DFT results

HSE06@PBE predicts that the (101̄1) surface plane of ε-In₂S₃ (5.5 Å film) has an E_vac − E_VBM of 6.9 eV. DFT (PBEsol) predicts that Hf substituting for Ti in a sheet of CdTiCl6 (1 in 4) has an E_vac − E_VBM of 7.8 eV. r2SCAN+rVV10 gives the (11-20) surface of InGa2AlSb4 (R3m) (6.6 Å film) an E_vac − E_VBM of 4.9 eV. DFT (PBE) gives the (111) surface plane of α-Sn (Fd3̄m, #227) (3.8 Å film, hydrogen-capped) an E_vac − E_VBM of 4.7 eV.